Formula & Symmetry & System & Functional & Result \\
\hline
CsMgCl$_{3}$ (cesium magnesium chloride) & P6$_{3}$/mmc, no. 194 & - & PBEsol & volume 27.5 Å^3/atom \\
CdInAlO4 & R3m & - & PBE & heat of formation -1.85 eV per atom \\
Ir3 Zr1 & - & (111)-oriented film, approximately 9 Å thick, with Cd on the outermost Ir sites & PBE & density of states within about 0.2 eV of the Fermi energy 0.530 states/eV per atom \\
S1 Se1 W1 & P$\bar{3}$m1, no. 164 & two-dimensional structure, 4-layer-thick film & WC & valence band maximum below the vacuum level 5.19 eV \\